First-principles data

At the r2SCAN meta-GGA level, Sr2InF7 [P21/c] (at 300 K) shows an intragranular κ<sub>lat</sub> along the a axis (grain size 100 nm) of 1.5 W/m-K, a κ<sub>L</sub> along b in a single 100 nm grain of 1.4 W/m-K and a κ<sub>L</sub> along c in a single 100 nm grain of 1.5 W/m-K. According to r2SCAN meta-GGA, ZnTiTeO<sub>6</sub> [P-31c, trigonal] (T = 300 K) has an intragranular κ<sub>lat</sub> along the a axis (grain size 100 nm) of 3.0 W/m-K, a κ<sub>L</sub> along b in a single 100 nm grain of 3.0 W/m-K and a κ<sub>L</sub> along c in a single 100 nm grain of 2.4 W/m-K. At the r2SCAN+rVV10 level, In2AlSb3 [I-4m2] (at 300 K) shows an intragranular κ<sub>lat</sub> along the a axis (grain size 100 nm) of 5.3 W/m-K, a κ<sub>L</sub> along b in a single 100 nm grain of 5.3 W/m-K and a κ<sub>L</sub> along c in a single 100 nm grain of 2.7 W/m-K. At the r2SCAN+rVV10 level, AcBrClF [R3m, rhombohedral] (T = 300 K) shows an intragranular κ<sub>lat</sub> along the a axis (grain size 100 nm) of 2.4 W/m-K, a κ<sub>L</sub> along b in a single 100 nm grain of 2.4 W/m-K and a κ<sub>L</sub> along c in a single 100 nm grain of 0.46 W/m-K.